[r²SCAN] MnCd2O4 (space group I4/mmm): maximum local magnetic moment = 2.38 Bohr magnetons, net magnetization = 0.00 T, min(E_non-FM) − EFM = -63 meV per magnetic atom
[r²SCAN+U] PdFeF4 (space group C2/m): maximum local magnetic moment = 4.04 Bohr magnetons, net magnetization = 0.00 T, min(E_non-FM) − EFM = -69.2 meV per magnetic atom